First-principles data

crystal & symmetry & case & method & remark & result \\
\hline
wurtzite gallium(III) nitride & P6$_3$mc & pair made of substitutional germanium on the gallium site and substitutional lithium on the gallium site (Ge$_{\mathrm{Ga}}$–Li$_{\mathrm{Ga}}$), charge 0, spin 1/2, about Cs symmetry, nucleus: N with 4 Ga at 1.94 to 1.96 Å, 2.99 Å from the atom with the most spin, mean of 2 alike & hybrid DFT (HSE06) & - & a$_{iso}$(¹⁴N) 4.20 MHz; ¹⁴N anisotropic hyperfine constant b (A∥ = a + 2b) 2.50 MHz; ¹⁴N quadrupole coupling constant e²qQ/h 0.21 MHz; η 0.39; ∫(ρ↑ − ρ↓) dV over the atom's Voronoi cell 0.044 electrons; PAW-sphere s spin population of the atom 0.002 electrons \\
wurtzite AlN & P63mc & Os on Al's site, charge -1, spin 1, about C3v symmetry, nucleus: N with 3 Al at 1.82 to 1.85 Å and 1 Os at 2.12 Å, 2.12 Å from the atom with the most spin, mean of 3 alike & hybrid DFT (HSE06) & - & a$_{iso}$(¹⁴N) 2.14 MHz; ¹⁴N anisotropic hyperfine constant b (A∥ = a + 2b) -1.41 MHz; ¹⁴N quadrupole coupling constant e²qQ/h 1.28 MHz; η 0.06; ∫(ρ↑ − ρ↓) dV over the atom's Voronoi cell 0.116 electrons; PAW-sphere s spin population of the atom 0.002 electrons \\
sinoite (disilicon dinitride oxide) & - & pair made of substitutional boron on the silicon site and substitutional fluorine on the oxygen site (B$_{\mathrm{Si}}$–F$_{\mathrm{O}}$), charge -1, spin 1/2, about C1 symmetry, nucleus: N with 3 Si at 1.69 to 1.79 Å, 1.79 Å from the atom with the most spin & PBEsol on HSE06 geometries & this charge is never the stable one & a$_{iso}$(¹⁴N) 10.9 MHz; ¹⁴N anisotropic hyperfine constant b (A∥ = a + 2b) 1.22 MHz; ¹⁴N quadrupole coupling constant e²qQ/h -2.04 MHz; ∫(ρ↑ − ρ↓) dV over the atom's Voronoi cell 0.028 electrons \\
ordered Hf$_{0.5}$Zr$_{0.5}$O$_2$ & Pc & pair made of substitutional aluminum on the hafnium site and substitutional nitrogen on the oxygen site (Al$_{\mathrm{Hf}}$–N$_{\mathrm{O}}$), polar orthorhombic phase, Hf and Zr in alternate (001) planes, charge -1, spin 1/2, on the O site with 2 Hf and 1 Zr at a mean 2.11 Å, about C1 symmetry, nucleus: N with 1 Al at 1.97 Å, 1 Hf at 2.23 Å and 1 Zr at 2.25 Å, part of the defect and with the most spin & r2SCAN on HSE06 geometries & this charge is never the stable one; in a test radical the isotropic part was over 25% off the all-electron value & a$_{iso}$(¹⁴N) 47.4 MHz; ¹⁴N anisotropic hyperfine constant b (A∥ = a + 2b) 37.9 MHz \\
β-trisilicon tetranitride & P6$_3$/m & substitutional osmium on the silicon site (Os$_{\mathrm{Si}}$), charge -1, spin 1/2, about Cs symmetry, nucleus: N with 2 Si at 1.67 Å and 1 Os at 1.89 Å, 1.89 Å from the atom with the most spin & hybrid DFT (HSE06) & - & a$_{iso}$(¹⁴N) 7.49 MHz; ¹⁴N anisotropic hyperfine constant b (A∥ = a + 2b) 3.01 MHz; ¹⁴N quadrupole coupling constant e²qQ/h 0.53 MHz; η 0.61; ∫(ρ↑ − ρ↓) dV over the atom's Voronoi cell 0.050 electrons; PAW-sphere s spin population of the atom 0.002 electrons \\
ZrSiO4 & I41/amd & N on O's site, charge +2, spin 1/2, about C1 symmetry, nucleus: N with 1 O at 1.40 Å, 1 Si at 1.83 Å and 1 Zr at 2.21 Å, part of the defect and with the most spin & DD-PBE0 on HSE06 geometries & a lower, rearranged state exists & a$_{iso}$(¹⁴N) 39.0 MHz; ¹⁴N anisotropic hyperfine constant b (A∥ = a + 2b) 42.5 MHz; ¹⁴N quadrupole coupling constant e²qQ/h -6.56 MHz; ∫(ρ↑ − ρ↓) dV over the atom's Voronoi cell 0.805 electrons \\
hexagonal La2O3 & P-3m1 & N on O's site next to Y on La's site, charge 0, spin 1/2, on the O site with 6 La at a mean 2.73 Å, about Cs symmetry, nucleus: N with 1 Y at 2.69 Å, 5 La at 2.71 to 2.87 Å and 2 O at 3.05 Å, part of the defect and with the most spin & hybrid DFT (HSE06) & - & a$_{iso}$(¹⁴N) 13.3 MHz; ¹⁴N anisotropic hyperfine constant b (A∥ = a + 2b) 35.7 MHz; ¹⁴N quadrupole coupling constant e²qQ/h 6.16 MHz; η 0.12; ∫(ρ↑ − ρ↓) dV over the atom's Voronoi cell 0.896 electrons; PAW-sphere s spin population of the atom 0.016 electrons \\
h-boron nitride & P6$_3$/mmc & pair made of substitutional magnesium on the boron site and interstitial hydrogen (Mg$_{\mathrm{B}}$–H$_{\mathrm{i}}$), at the measured lattice, charge -1, spin 1/2, about Cs symmetry, nucleus: N with 3 B at 1.43 to 1.48 Å, 1.48 Å from the atom with the most spin, mean of 2 alike & hybrid DFT (HSE06) & this charge is never the stable one & a$_{iso}$(¹⁴N) 10.1 MHz; ¹⁴N anisotropic hyperfine constant b (A∥ = a + 2b) 1.94 MHz; ¹⁴N quadrupole coupling constant e²qQ/h -0.49 MHz; η 0.67; ∫(ρ↑ − ρ↓) dV over the atom's Voronoi cell 0.046 electrons; PAW-sphere s spin population of the atom 0.003 electrons \\
anatase titania & I4$_1$/amd & pair made of substitutional nitrogen on the oxygen site and substitutional nitrogen on the oxygen site (N$_{\mathrm{O}}$–N$_{\mathrm{O}}$), charge +1, spin 1/2, about Cs symmetry, nucleus: N with 1 N at 1.31 Å and 3 Ti at 2.05 to 2.23 Å, part of the defect and with the most spin & PBEsol on HSE06 geometries & this charge is never the stable one & a$_{iso}$(¹⁴N) 3.76 MHz; ¹⁴N anisotropic hyperfine constant b (A∥ = a + 2b) 14.7 MHz; ¹⁴N quadrupole coupling constant e²qQ/h -2.33 MHz; ∫(ρ↑ − ρ↓) dV over the atom's Voronoi cell 0.304 electrons \\